Computed values

Formula	Symmetry	Case	Method	Remark	Result
tantalum monoarsenide (TaAs)	I4<sub>1</sub>md, No. 109	+1% uniaxial strain parallel to [100]	HISS	-	calculated energy band gap 0.00 eV
PbPdF<sub>6</sub>	R-3m, No. 166	-	HSE06	-	effective mass of electrons 0.69 m_e
Co<sub>7</sub>Ti	P-6m2, No. 187	-	r2SCAN	doubtful	formation enthalpy -0.03 eV per atom
ZrIr2Au	P4/mmm	+1% uniaxial strain along [001]	r2SCAN	-	cell volume per atom 16.3 Å^3/atom
SnMg<sub>4</sub>SiO<sub>8</sub>	P3m1, No. 156	-	HSE06	-	calculated energy band gap 4.84 eV
HgMg<sub>4</sub>S<sub>2</sub>Te<sub>3</sub>	Cm, No. 8	using the Cd<sub>4</sub>HgS<sub>2</sub>Te<sub>3</sub> cell parameters	PBEsol	-	calculated energy band gap 1.05 eV
Mn<sub>8</sub>N	Fm-3m, No. 225	-	HSE06	doubtful	calculated energy band gap 0.00 eV
La2YBiTe2	Imm2	-	PBEsol	-	softest optical mode frequency at q = 0 (negative if unstable) 45.76 cm-1
Al<sub>2</sub>Ni<sub>3</sub>PtHf<sub>2</sub>	P3m1, No. 156	-	r2SCAN	-	formation enthalpy -0.82 eV per atom
SrBaPBr	R3m, No. 160	-	PBEsol	-	Hill-averaged shear modulus G<sub>H</sub> 17.95 GPa; Hill Young's modulus E<sub>H</sub> 45.22 GPa; elastic constant C<sub>11</sub> 60.17 GPa; elastic constant C<sub>12</sub> 18.85 GPa; elastic constant C<sub>13</sub> 20.56 GPa
Cr<sub>3</sub>W<sub>3</sub>C<sub>2</sub>N<sub>4</sub>	P3m1, No. 156	-	WC	-	mean density of states in a window of roughly ±0.4 eV centred on E<sub>F</sub> 0.699 states/eV per atom; degree of spin polarisation around E<sub>F</sub> 35.12 %; largest single-site spin moment (m<sub>max</sub>) 2.470 Bohr magnetons
ZrScP<sub>2</sub>	R-3m, No. 166	+1.2% uniaxial strain parallel to [0001]	r2SCAN	-	calculated energy band gap 0.00 eV
BiCs<sub>4</sub>PO<sub>5</sub>	Cm, No. 8	-	AM05	doubtful: it includes the strain energy of another functional's geometry	formation enthalpy -1.57 eV per atom
Rh<sub>8</sub>Ge	I4/mmm, No. 139	(110) in-plane biaxial strain of -1.5%	CHGNet 0.3.0 (machine-learned potential)	-	E<sub>strain</sub> 2.875 meV/atom; average of the two in-plane principal stresses (tension taken as positive) -2.327 GPa
ordered Sn<sub>0.3</sub>Ge<sub>0.7</sub>	I-4m2, No. 119	-	PET-OMat-S (machine-learned potential)	-	Hill-averaged shear modulus G<sub>H</sub> 27.45 GPa; Hill Young's modulus E<sub>H</sub> 69.09 GPa; elastic constant C<sub>11</sub> 89.59 GPa; elastic constant C<sub>12</sub> 18.67 GPa; elastic constant C<sub>13</sub> 34.58 GPa; elastic constant C<sub>33</sub> 74.06 GPa
VLaNO	P4/mmm, No. 123	-	HSE06	-	largest single-site spin moment (m<sub>max</sub>) 2.574 Bohr magnetons